{"formula": "decomposition of adsorbed NbBr₅ to adsorbed NbBr₄ and adsorbed Br on silicon-terminated NbSi₂(101̄2) with 13.7 preadsorbed silicon atoms per square nanometer", "case": "in-plane cell area 1.53 nm²", "xc": "harmonic transition-state theory on optB88-vdW//rev-vdW-DF2", "remark": "the same calculation in rev-vdW-DF2 missed its lab check on clean surfaces' barriers; the surface itself rearranges; the layer has a lower arrangement that the search missed; the barrier may be too high, as the path starts above the reactants' lowest state; may be too fast, as any rise to the separated fragments isn't counted", "log10 of the forward rate constant in s⁻¹ (200 °C)": 8.2, "log10 of the forward rate constant in s⁻¹ (300 °C)": 9.0, "log10 of the forward rate constant in s⁻¹ (400 °C)": 9.6}